PW91 predicts that a sheet of WMoTe4 (+1% biaxial strain in its plane) has a density of states within about 0.2 eV of the Fermi level of 0.164 states/eV per atom, an energy relative to the unstrained cell of 3.122 meV/atom and a mean in-plane stress, positive in tension of 1.225 N/m.
GGA-PBEsol predicts that HfTi2CN2 (space group I4/mmm) has a bulk modulus of 276 GPa.